First-principles data

Co₄Fe (R-3m, rhombohedral) by DFT-r2SCAN => calculated band gap 0.0 eV
In₅P₃S₃ (Pmm2, orthorhombic) by G0W0 with spin-orbit coupling => calculated band gap 1.9 eV
SnZnAsP (I2₁2₁2₁, orthorhombic) by DFT-HSE06 => calculated band gap 1.2 eV
β′-lithium zirconium phosphate by DFT-HSE06 => calculated band gap 6.4 eV